Calculated properties

Crystal & Symmetry & Theory & Remark & Maximum zone-center phonon frequency (no LO-TO splitting) [cm-1] \\
\hline
Ru4Pd4Ni & I4/mmm, no. 139 & MACE-MPA-0 (machine-learned potential) & without LO-TO splitting & 193 \\
MgHg2SSe2 & Cmc21 & PBEsol & without LO-TO splitting & 349 \\